monoclinic Ca4PNBr2 in P2/m / DFT (r2SCAN) / NN Ca–N separation: 2.47 Å / NN Ca–P separation: 2.74 Å / NN Ca–Br separation: 3.07 Å
cubic Ba2CaBiO6 in Fm-3m / DFT (r2SCAN) / position of the highest-frequency peak in the oxygen NQR spectrum: 0.972 MHz
YNi3CuAl in P2/m / DFT (r2SCAN) / unscreened plasma frequency: 4.65 eV / RMS Fermi velocity: 4.46 ×10⁵ m/s / electrical resistivity times electron MFP: 11.0 ×10⁻¹⁶ Ω m² / minimum plasma frequency: 4.19 eV / highest plasma frequency ω_p in any direction: 5.25 eV / resistivity–mean free path product along the best axis: 8.31 ×10⁻¹⁶ Ω m²
K2TlGaBr4 in P2/m / r2SCAN+rVV10 / band center ε_4s − E_VBM of occupied Ga states: -2.71 eV / Ga 4p orbital occupancy per atom: 0.8 / Br 4p orbital occupancy per atom: 5.6 / band center ε_4p − E_VBM of occupied Br states: -1.57 eV
rhombohedral Li3CoCr3O8 in R-3m / r2SCAN+U / CBM effective mass: 2.00 m₀
Zr10Bi3Sb3 in P-62m / DFT (r2SCAN) / Zr 4d orbital occupancy per atom: 3.2 / DOS-weighted average of E − E_F over occupied Zr 4d states: -1.94 eV / Bi 6s orbital occupancy per atom: 1.6 / DOS-weighted average of E − E_F over occupied Bi 6s states: -12.09 eV / Bi 6p orbital occupancy per atom: 3.5 / DOS-weighted average of E − E_F over occupied Bi 6p states: -3.78 eV
orthorhombic TlFeMo2O8 in Pnma / r2SCAN+U / average volume of thallium atoms by Bader partitioning: 29.9 Å3 / average volume of iron atoms by Bader partitioning: 7.5 Å3 / average volume of molybdenum atoms by Bader partitioning: 10.8 Å3 / average volume of oxygen atoms by Bader partitioning: 16.0 Å3
orthorhombic CuAu8Si2 in Immm / DFT (r2SCAN) / Cu 3d orbital occupancy per atom: 9.8 / DOS-weighted average of E − E_F over occupied Cu 3d states: -2.77 eV / Au 5d orbital occupancy per atom: 9.7 / DOS-weighted average of E − E_F over occupied Au 5d states: -4.90 eV / Si 3p orbital occupancy per atom: 3.1 / DOS-weighted average of E − E_F over occupied Si 3p states: -4.87 eV
YGeSi in Cmcm / DFT (r2SCAN) / EFG tensor eigenvalue V_zz for Y: -1.68 ×10²¹ V/m² / η of the EFG at Y: 0.42 / EFG tensor eigenvalue V_zz for Ge: -16.5 ×10²¹ V/m² / η of the EFG at Ge: 0.09 / magnitude of the Ge quadrupole coupling constant: 78.3 MHz / position of the highest-frequency peak in the germanium NQR spectrum: 13.0 MHz
CuNi2Te3 in P21/m / r2SCAN+rVV10 / volume-normalized absorption cross section of a small nanosphere in water (400–700 nm): 25 μm²/μm³ / volume-normalized absorption cross section of a small nanosphere in water (700–1350 nm): 6.3 μm²/μm³
triclinic Ag6S2F3 in P-1 / DFT (r2SCAN) / EFG tensor eigenvalue V_zz for S: 3.83 ×10²¹ V/m² / η of the EFG at S: 0.93 / magnitude of the S quadrupole coupling constant: 6.42 MHz / position of the highest-frequency peak in the sulfur NQR spectrum: 3.64 MHz
monoclinic NaCuBr4 in P21/c / r2SCAN+rVV10 / Cu 3d orbital occupancy per atom: 9.4 / band center ε_3d − E_VBM of occupied Cu states: -2.82 eV / Br 4p orbital occupancy per atom: 5.4 / band center ε_4p − E_VBM of occupied Br states: -1.79 eV